Calculated properties

We ran DD-PBE0 on HSE06 geometries on Al on C's site next to B on C's site in C (Fd-3m) (charge -1, spin 1/2, about C3v symmetry, nucleus: C with 4 C at 1.52 to 1.54 Å, 3.68 Å from the atom with the most spin, mean of 3 alike) and found that its isotropic HFCC for ¹³C is 13.5 MHz, its ¹³C anisotropic hyperfine parameter b (A∥ = a + 2b) is 1.79 MHz and its local spin population from Voronoi analysis is 0.013 electrons.
When Sn_Ga with added F near the a-Al2O3/a-InGaZnO4 interface (0.6 Å into the amorphous InGaZnO4 from interface 1) is calculated with HSE06 (remark: one site in one model; the glass itself may hold the carrier; the passivant doesn't stay bonded at the defect; includes a wider rearrangement of the stack; involves a charge at which the stack's own anions bond to each other; its depth differs with its charge; this method missed its lab check), the defect level (+2/0) above E_V of a-InGaZnO4 is 0.28 eV.
When the surface reaction SiH3Cl* → SiH3* + Cl* on silicon-terminated CoSi2(111) precovered with 3.4 acac/nm² (1.49 nm² cell, acac: acetylacetonate) is calculated with rev-vdW-DF2 (remark: this method missed its lab check on clean surfaces' barriers; the layer has a lower arrangement that the search missed; the surface itself rearranges; the layer rearranges into a higher form than its reference, and a lower one may exist; only an estimate, as no saddle converged; the clean surface's cell may differ in width; it binds differently on the clean surface), the ΔE_TS relative to the clean surface (gas-phase reference for both) is -0.05 eV.
When the point defect Be_Hf in ordered Hf0.5Zr0.5O2 (Cmmm) is calculated with r2SCAN with HSE06 band edges (remark: the host's gap may be too narrow; the carriers probably lie mostly on the host's atoms), the (+2/+1) double donor level above the valence band is 1.01 eV and the (+2/+1) double donor level below the conduction band is 4.28 eV.
When the aqueous cleavage of the Ge-Si bond of Ge(OH)-Si at a corner of a ten-atom cage cut from silicon and capped with H, as on a (111) face, with Si elsewhere (a cluster model of SiGe) by HF (3 further explicit waters, etchant at 1 mol/L, direct path with no adduct) is calculated with ωB97M-V/C-PCM//B3LYP-D4 (remark: this method missed its lab check), the free energy of the pre-reaction complex with respect to the isolated reactants at 25 °C is 17.1 kJ/mol, the Gibbs energy of activation Δ‡G with respect to the separate reactants (Ge-F forms as Ge-Si breaks, transfer of 4 H, T = 25 °C) is 160.2 kJ/mol and the relative free energy of the product complex (PC) at 25 °C, with the sum of the isolated reactants set to zero is 13.0 kJ/mol.
We ran r2SCAN on Zn solute at the Σ19(116)[1-10] symmetric tilt GB in bcc Mo (1.63 solute atoms per nm²) (remark: this method missed its lab check) and found that its most negative segregation energy among the sites, from the most stable site in bulk Mo (negative = attractive) is -1.02 eV.
When the reaction Ga* + 3 F* + THF(g) → Ga vacancy + GaF3(THF)(g) at a top Ga atom (originally bonded to 5 F) on GaF3(01-12) at its fivefold site (2.01 nm² cell) is calculated with r2SCAN+rVV10 (remark: not checked against measurements), the energy change of the overall reaction per etched atom is 3.23 eV.
We ran r2SCAN on W on Zn's site with added H near the interface of amorphous Al2O3 on amorphous InGaZn4O7 (6.9 Å into the amorphous InGaZn4O7 from interface 1) (remark: one site in one model; one charge is only metastable; the glass itself may hold the carrier; not checked against measurements) and found that its defect level (+5/+4) above E_V of a-InGaZn4O7 is 1.74 eV.
When Ru(10-11) with one Ru atom 4.4 Å below the surface replaced by P is calculated with RPBE on rescaled rev-vdW-DF2 geometries (remark: the same calculation in rev-vdW-DF2 missed its lab check on pure metals), the ΔE for host + PH3(g) → host with P in place of one Ru + 3/2 H2(g) + Ru(s) is 0.65 eV.
We ran transition-state theory on rev-vdW-DF2//r2SCAN+rVV10 on the reaction Ga(C2H5)2* → GaC2H5* + H* + C2H4(g) (β-hydride elimination; the group's β H atom goes to a surface As atom that is two bonds from its site) at a threefold atom at the trench's edge and the dimer atom that it bears (Ga-H and As-Ga(C2H5)2) on otherwise clean GaAs(001) with the β2(2×4) reconstruction (2.55 nm² cell) (remark: not checked against measurements) and found that its base-10 logarithm of the rate constant (s⁻¹) at 400 °C, with the start of the path as the reference state is -1.8, its base-10 logarithm of the rate constant (s⁻¹) at 550 °C, with the start of the path as the reference state is 0.9 and its base-10 logarithm of the rate constant (s⁻¹) at 700 °C, with the start of the path as the reference state is 2.8.
We ran r2SCAN + Landauer transport on Ag on Ti sites of the (113) twin boundary in the C54 polymorph of TiSi2 (1.4 solute atoms per nm², with a the shortest axis and c the longest) (remark: this method missed its lab check on pure metals' clean boundaries; may not be converged) and found that its ΔRA relative to the clean boundary is 0.34 fΩ m², its RA is 2.01 fΩ m², its mean reflection coefficient for electrons is 54.7 % and its Landauer–Büttiker conductance per unit area is 0.2722 ×10¹⁵ S/m².
We ran r2SCAN on a Zn atom (bonded to 5 O; to 6 O without the defect; 3.72 Å from the defect) at interstitial H (charge -1; as a hydroxyl; nearest metals Ga at 2.5 Å, Zn at 2.5 Å, Zn at 2.5 Å, Zn at 2.6 Å and Ga at 2.7 Å) in amorphous Ga-Zn-O with Ga:Zn = 2:1 (remark: not checked against measurements; a learned potential made the glass; metals trap two of the electrons; includes a lasting rearrangement of the glass; without the cell's charged background, about 0.2 eV higher per unit of positive charge; with the core hole its sign may differ) and found that its initial-state zinc 1s core-electron binding energy minus its mean value in the film without defects is -0.42 eV and its initial-state chemical shift of the Zn 1s XPS binding energy from the same atom's defect-free value is -0.02 eV.
When hydrolytic cleavage of the Si-C linkage of Si(OH)3-CF3 by H3O⁺(aq) (cluster model, low-k film as deposited or plasma-treated) (3 further explicit waters, etchant at 1 mol/L, an alternative to the lowest path found, associative path) is calculated with r2SCAN-D4/SMD//B3LYP-D4 (remark: this method missed its lab check; probably too high, as the hydronium must stay beside the bond), the Gibbs free energy barrier at 25 °C (largest rise from the reactants or any preceding minimum) is 152.1 kJ/mol.
We ran r2SCAN on r2SCAN+rVV10 geometries on intact adsorbed HfI4 on TiN(111) with a full NH adlayer extending the nitrogen sublattice (coverage 1.08 per nm²) (remark: an idealized termination) and found that its adsorbate-modified work function is 5.86 eV.
When a neutral Sn atom on Ga's site in bare GaAs(111)B surface in its (2×2) phase (1.66 nm² cell) is calculated with r2SCAN+rVV10 (remark: this method missed its lab check), the segregation energy from the sixth atomic layer to the second atomic layer, negative if favourable is -0.48 eV and the E_seg, 6th → 4th layer (negative if favorable) is -0.10 eV.
When NZr (Fm-3m) (in tension along [111], other stresses relaxed) is calculated with r2SCAN (remark: not checked against measurements; in r2SCAN an instability sets in before the peak), the engineering tensile strain at peak stress is 42.5 %.